DFT results

Task: estimate the ωB97M-V/C-PCM//B3LYP-D4 result for the aqueous cleavage of the Si-Si bond of SiH(NH2)2-SiH3 (a cluster model of silicon-rich nitride) by HF (associative attack at 1 molar etchant, with 3 more water molecules included explicitly) (remark: this method missed its lab check).
Answer: Gibbs energy of the fourth transition state relative to the separated reactants (Si-Si breaks, 25 °C) -20.0 kJ/mol, G(INT4) − G(separated reactants), bond broken, new group on the center, 25 °C -46.4 kJ mol⁻¹, Gibbs free energy of TS5 (H transfer) relative to the separated reactants at 25 °C -41.1 kJ mol⁻¹ and Gibbs free energy of the product complex relative to the separated reactants at 25 °C -170.9 kJ mol⁻¹

Q: What does ωB97M-V/SMD//B3LYP-D4 give for Ti silicate Ti-O scission by H2O2(aq) (cluster model Ti(OSiH3)2(OH)-OSiH3, no O-O scission) (3 additional explicit water molecules, 1 M etchant, pathway in which the metal first binds the incoming group) (remark: this method missed its lab check; in ωB97M-V/SMD it lies below a neighboring minimum, so is no barrier from that side; includes the metal's uptake of water; the metal may hold too few waters; forms with a further bridge, which can be much lower, were left out)?
A: The ΔG(TS4) vs. separated reactants (H transfer, 25 °C) is 10.0 kJ mol⁻¹.

Q: What does ωB97M-V/C-PCM//B3LYP-D4 give for the aqueous cleavage of the Si-N bond of Si(NH2)3-N(CH3)SiH3 (a cluster model of SiCN) by HF with H3O⁺ (3 further explicit waters, etchant at 1 mol/L, its parts already together, associative path) (remark: this method missed its lab check)?
A: The Gibbs energy of the Si–F bond-forming transition state TS4 referenced to infinitely separated reactants at 25 °C is -77.7 kJ mol⁻¹, the ΔG(INT4) vs. separated reactants (adduct, 25 °C) is -159.7 kJ mol⁻¹, the relative free energy ΔG of the adduct IM5 at 25 °C (separated reactants taken as zero) is -118.3 kJ mol⁻¹, the G(TS6) − G(separated reactants), H transfer, 25 °C is -121.0 kJ mol⁻¹, the free-energy change for forming the sixth intermediate (adduct) from the separated reactants at 25 °C is -132.0 kJ mol⁻¹ and the ΔG of the seventh saddle point relative to separated reactants, breaking of the Si-N bond, 25 °C is -112.7 kJ mol⁻¹.

Task: estimate the ωB97M-V/C-PCM//B3LYP-D4 result for NH3-promoted hydrolytic cleavage of the Si–N bond of Si(OSiH3)3-NHSiH3 (a cluster representing silicon oxynitride) in water (associative attack at 1 molar etchant, with 3 more water molecules included explicitly) (remark: this method missed its lab check).
Answer: TS4 Gibbs energy ΔG referenced to the separate reactants at 25 °C (Si–N bond rupture) 33.5 kJ mol⁻¹ and Gibbs free energy of the product complex relative to the separated reactants at 25 °C 6.3 kJ mol⁻¹

Task: estimate the LC-ωPBE-D3(BJ)/SMD//B3LYP-D4 result for breaking of the Si-B bond in SiF3-BH3⁻ by OH⁻ in aqueous solution, with the anion as a cluster model of boron-doped silicon (associative attack at 1 molar etchant, with 3 more water molecules included explicitly) (remark: this method missed its lab check; in ωB97M-V/SMD it lies below a neighboring minimum, so is no barrier from that side; continuum solvation is poor at so high a charge).
Answer: TS4 Gibbs energy ΔG referenced to the separate reactants at 25 °C (Si–B bond rupture) 8.4 kJ mol⁻¹

Q: What does LC-ωPBE-D3(BJ)/SMD//B3LYP-D4 give for Si-N bond breaking by H2F3⁻(aq) in SiCN modeled as a Si(CH3)(NH2)2-NHSiH3 cluster (associative attack at 1 molar etchant, with 3 more water molecules included explicitly) (remark: this method missed its lab check; in ωB97M-V/SMD it lies below a neighboring minimum, so is no barrier from that side)?
A: The ΔG(TS4) vs. separated reactants (H transfer, 25 °C) is -28.1 kJ mol⁻¹.

Task: estimate the LC-ωPBE-D3(BJ)/SMD//B3LYP-D4 result for the aqueous oxidation of the Si-Si bond of SiF3-SiF3 (a cluster model of silicon) by peracetic acid (3 further explicit waters, etchant at 1 mol/L, multistep oxidation) (remark: this method missed its lab check; no saddle was found, so a constrained structure stands in for it).
Answer: TS4 free energy referenced to the infinitely separated reactants (Si–O bond rupture and H transfer, 25 °C) 3.6 kJ mol⁻¹

Q: What does ωB97M-V/SMD//B3LYP-D4 give for the wet-etch step in which aqueous F⁻ together with NH4⁺ breaks the Si-O bond of Si(OH)F2-OSi(OH)3 (cluster model for SiO2) (3 extra explicit H2O, [preassociated etchant] = 1 M, associative mechanism) (remark: this method missed its lab check; in ωB97M-V/SMD it lies below a neighboring minimum, so is no barrier from that side)?
A: The TS4 Gibbs energy ΔG referenced to the separate reactants at 25 °C (Si–O bond rupture) is 26.0 kJ mol⁻¹.

Task: estimate the LC-ωPBE-D3(BJ)/SMD//B3LYP-D4 result for aqueous-phase Zr–O bond breaking by the HF2⁻ anion in zirconium silicate modeled by the ZrF3-OSi(OH)3 cluster (3 additional explicit water molecules, 1 M etchant, pathway in which the metal first binds the incoming group) (remark: this method missed its lab check; includes the metal's uptake of water; the metal may hold too few waters; forms with a further bridge, which can be much lower, were left out).
Answer: TS4 Gibbs energy ΔG referenced to the separate reactants at 25 °C (Zr–O bond rupture) -78.8 kJ mol⁻¹ and Gibbs free energy of the product complex relative to the separated reactants at 25 °C -118.2 kJ mol⁻¹

Task: estimate the PBE0-D3(BJ)/SMD//B3LYP-D4 result for aqueous-phase Si–Sb bond cleavage of SiF3–SbH2 by the HF2⁻ anion (cluster model of Si doped with Sb) (associative attack at 1 molar etchant, with 3 more water molecules included explicitly) (remark: this method missed its lab check).
Answer: ΔG(TS4) vs. separated reactants (H transfer, 25 °C) -6.9 kJ mol⁻¹ and Gibbs free energy of the product complex relative to the separated reactants at 25 °C -97.8 kJ mol⁻¹

Q: What does LC-ωPBE-D3(BJ)/SMD//B3LYP-D4 give for the cleavage of the Si–N bond of the silicon nitride cluster model SiF3-NHSiF3 by HF in aqueous solution (associative attack at 1 molar etchant, with 3 more water molecules included explicitly) (remark: this method missed its lab check)?
A: The TS4 free energy referenced to the infinitely separated reactants (Si–N bond rupture and H transfer, 25 °C) is -17.2 kJ mol⁻¹ and the Gibbs free energy of the product complex relative to the separated reactants at 25 °C is -35.3 kJ mol⁻¹.